Formula	Space group	System	Method	Result
AgIrMoW	Pmm2, orthorhombic	+1.6% uniaxial deformation along [100]	LDA	cell volume per atom 15.0 Å3/atom
Bi2PbSe4	-	freestanding sheet, uniaxial strain εyy = +3%, y in-plane and ⊥ shortest lattice vector	SCAN	direction-averaged hole mass mh (harmonic mean) 0.741 mₑ; elastic strain energy 4.859 meV per atom; uniaxial stress as force per unit width (positive for tension) 2.450 N/m